DFT results

DFT-HSE06 gives orthorhombic TiSi [Cmmm, No. 65] (+0.5% uniaxial strain along [001]) a density of states within about 0.2 eV of the Fermi energy of 0.396 states/eV per atom, a mean carrier speed at the Fermi energy of 5.443 10⁵ m/s, a strain energy of 0.224 meV/atom and a uniaxial stress σ (positive in tension) of 0.614 GPa.

HSEsol predicts that MgSiCo2 [Fm-3m] has a density of states within about 0.2 eV of the Fermi energy of 0.165 states/eV per atom and a mean carrier speed at the Fermi energy of 5.341 10⁵ m/s.